Simulation summary

Crystal  System  Theory  Remark  Result
bcc Mo(110)/melt-quenched TaN/bcc Mo(110) junction with a TaN thickness of about 10 Å  the lowest in energy of 3 small samples, listed from the bottom up, close-packed rows parallel  r²SCAN  a learned potential made the glass  net Bader charge per unit area of the lower Mo 1.5 e/nm²; net Bader charge per unit area of the TaN -4.5 e/nm²; top Mo net Bader charge per unit interface area 2.9 e/nm²
the bcc Mo(110) / 6 atomic planes of rock-salt TiN(001) / bcc Mo(110) junction  listed from the bottom up, matched at 7:5:7 surface cells, strained by up to 2.6%, each crystal's close-packed rows turned from the last one's by 9° then 9°  r²SCAN  an idealized interface  net Bader charge per unit area of the lower Mo 1.0 e/nm²; net Bader charge per unit area of the TiN -2.0 e/nm²; top Mo net Bader charge per unit interface area 1.0 e/nm²